Computed values

Formula & Space group & Functional & Remark & Energy of mixing from CsSnSe3 and CsPbSe3 in the P-1 structure [meV/atom] \\
\hline
Cs$_{2}$SnPbSe$_{6}$ (cesium tin lead selenide) & P1, triclinic & SCAN & doubtful: it includes the strain energy of another functional's geometry & 24.58 \\